Simulation summary

the gas-phase dissociative ionization e⁻ + Co(MeCp)(chd) → Co(MeCp)⁺ + chd + 2 e⁻ (chd: 1,3-cyclohexadiene) was studied in ωB97M-V//ωB97X-D3(BJ) (remark: not checked against measurements; the double hybrid and the other functionals disagree), where its thermochemical threshold at 0 K equals 8.89 eV.